Calculated properties

| crystal | symmetry | method | result |
|---|---|---|---|
| LaPt4Cu | P-6m2 | r²SCAN | absolute value of eQV_zz/h at the copper nucleus 30.2 MHz; highest nuclear quadrupole resonance frequency of copper 15.1 MHz |
| hexagonal Hf3NiAl3Ge2 | P-62m | r²SCAN | absolute value of eQV_zz/h at the nickel nucleus 14.7 MHz; highest nuclear quadrupole resonance frequency of nickel 7.37 MHz; electric field gradient V_zz at Al -1.64 ×10²¹ V/m²; Al-site field-gradient asymmetry parameter 0.67; absolute value of eQV_zz/h at the aluminum nucleus 5.82 MHz; highest nuclear quadrupole resonance frequency of aluminum 1.62 MHz |
| monoclinic BiInS3 | P2_1/m | r2SCAN+rVV10 | absolute value of eQV_zz/h at the indium nucleus 65.4 MHz; highest nuclear quadrupole resonance frequency of indium 10.6 MHz |
| monoclinic NaSr3MoO6 | C2/c | r2SCAN+U | absolute value of eQV_zz/h at the molybdenum nucleus 5.25 MHz; highest nuclear quadrupole resonance frequency of molybdenum 1.54 MHz |
| orthorhombic CaSbO2At | Cmcm | r²SCAN | absolute value of eQV_zz/h at the antimony nucleus 303 MHz; highest nuclear quadrupole resonance frequency of antimony 90.3 MHz; electric field gradient V_zz at O 5.38 ×10²¹ V/m²; O-site field-gradient asymmetry parameter 0.90; absolute value of eQV_zz/h at the oxygen nucleus 3.33 MHz; highest nuclear quadrupole resonance frequency of oxygen 0.895 MHz |
| monoclinic CsRbNa2I4 | P2/m | r2SCAN+rVV10 | absolute value of eQV_zz/h at the rubidium nucleus 8.50 MHz; highest nuclear quadrupole resonance frequency of rubidium 4.28 MHz |
| rhombohedral CuTi3S6 | R-3 | r²SCAN | absolute value of eQV_zz/h at the sulfur nucleus 5.49 MHz; highest nuclear quadrupole resonance frequency of sulfur 2.75 MHz |
| tetragonal Sr2Cu2ZnO2S2 | I4/mmm | r²SCAN | absolute value of eQV_zz/h at the sulfur nucleus 0.756 MHz; highest nuclear quadrupole resonance frequency of sulfur 0.378 MHz |
| hexagonal Mn4ZnGeN2 | P-6m2 | r²SCAN | absolute value of eQV_zz/h at the germanium nucleus 73.0 MHz; highest nuclear quadrupole resonance frequency of germanium 12.0 MHz; electric field gradient V_zz at N 0.27 ×10²¹ V/m²; N-site field-gradient asymmetry parameter 0.57; absolute value of eQV_zz/h at the nitrogen nucleus 0.134 MHz; highest nuclear quadrupole resonance frequency of nitrogen 0.120 MHz |
| Y4BiSb2As | P2/m | r2SCAN+rVV10 | absolute value of eQV_zz/h at the arsenic nucleus 4.94 MHz; highest nuclear quadrupole resonance frequency of arsenic 2.61 MHz |
| monoclinic K4HI2Cl | P2/m | r2SCAN+rVV10 | absolute value of eQV_zz/h at the chlorine nucleus 2.98 MHz; highest nuclear quadrupole resonance frequency of chlorine 1.51 MHz |
| tetragonal Li2Sr2Nb4O13 | I4/mmm | r²SCAN | absolute value of eQV_zz/h at the strontium nucleus 1.04 MHz; highest nuclear quadrupole resonance frequency of strontium 0.174 MHz |